Sn2Pb2SeS3 (P4/mmm)
functional: PBE
remark: doubtful: the cell and its end members may not have kept one structure
mixing energy relative to Pb4SeS3 and Sn4SeS3 in the Pm-3m structure: 9.988 meV/atom